IrNiCr (space group P21/m) by DFT (r2SCAN) => modulus of elasticity in shear 114 GPa, Young's modulus E 291 GPa, ν 0.28, ρ 13.5 g/cm³, bulk modulus B 217 GPa, Ranganathan–Ostoja-Starzewski anisotropy index 0.30
AuPtNi2 (space group Pmmm) by DFT (r2SCAN) => enthalpy of formation 0.00 eV atom⁻¹
Cu2Rh3Ba (space group P6/mmm) by DFT (r2SCAN) => modulus of elasticity in shear 50.0 GPa, Young's modulus E 132 GPa, ν 0.32, ρ 9.14 g/cm³, bulk modulus B 125 GPa, Ranganathan–Ostoja-Starzewski anisotropy index 0.12
Fe8MnZr3 (space group R3m) by DFT (r2SCAN) => enthalpy of formation -0.17 eV atom⁻¹
Sr2AgGa4Al3 (space group P-4m2) by DFT (r2SCAN) => main component V_zz of the EFG tensor at Sr 1.78 ×10²¹ V/m², η of the EFG at Sr 0.84, magnitude of the Sr quadrupole coupling constant 13.2 MHz, Sr NQR frequency ν_NQR (highest line) 2.06 MHz, main component V_zz of the EFG tensor at Ag -2.41 ×10²¹ V/m², η of the EFG at Ag 0.00
ordered BaMg0.75Zn0.25 (space group Pmm2) by DFT (r2SCAN) => DOS at the Fermi level 0.87 per eV per atom
ZrSeS (space group Pmn21) by r2SCAN+rVV10 => hole density-of-states effective mass 0.66 m_e, effective density of states in the valence band at 300 K 1.3e+19 cm⁻³, energy separation between the two highest valence bands 0.01 eV
In6Zr5Hf (space group Immm) by DFT (r2SCAN) => plasma frequency ω_p 4.64 eV, square root of the mean-square Fermi velocity 5.70 ×10⁵ m/s, ρ_0 × λ 13.5 ×10⁻¹⁶ Ω m², lowest plasma frequency ω_p 3.97 eV, plasma frequency along the direction where it is highest 5.06 eV, resistivity scaling figure of merit ρλ for the best axis 11.5 ×10⁻¹⁶ Ω m²
Sr2Ir4ZnSn3 (space group P-4m2) by DFT (r2SCAN) => mean Bader effective charge Q_B of Sr 1.43 e, mean Bader effective charge Q_B of Ir -1.19 e, mean Bader effective charge Q_B of Zn 0.36 e, mean Bader effective charge Q_B of Sn 0.52 e
Ta5P3 (space group Pnma) by DFT (r2SCAN) => Ta 5d PDOS per atom integrated over occupied states 4.2, DOS-weighted average of E − E_F over occupied Ta 5d states -3.38 eV, P 3p PDOS per atom integrated over occupied states 3.6, DOS-weighted average of E − E_F over occupied P 3p states -5.52 eV
GeAt2 (space group R-3m) by hybrid DFT (HSE06) => theoretical minimum vertical gap between the valence and conduction bands 1.79 eV, theoretical band gap with SOC 1.11 eV, theoretical direct band gap with SOC 1.11 eV
InMgCuF6 (space group P42nm) by DFT (r2SCAN) => solar absorptance at zero transmittance 95 %, T_vis of a 10 nm film 93 %, hyperbolic window width 0.00 eV, interband ε_2 averaged over 800–2500 nm 0.77
ordered Cs0.5Na0.5SH (space group I4/m) by DFT (r2SCAN) => atomic volume 23.4 Å^3/atom
RbBBr4 (space group Cmcm) by r2SCAN+rVV10 shifted to the HSE06 gap => refractive index n along [100] at λ = 589 nm 1.74, real part of the refractive index for E ∥ b at 589 nm 1.74, index of refraction for c-polarized light (589 nm) 1.73
Cu2Au2Ge (space group C2/m) by DFT (r2SCAN) => ε_2^inter(0.5 eV) 44, ε_2^inter(0.75 eV) 34, ε_2^inter(1 eV) 32, ε_2^inter(1.25 eV) 34, ε_2^inter(1.5 eV) 28, ε_2^inter(2 eV) 17
Co4Ni2Rh3 (space group C2/m) by DFT (r2SCAN) => DOS at the Fermi level 0.96 per eV per atom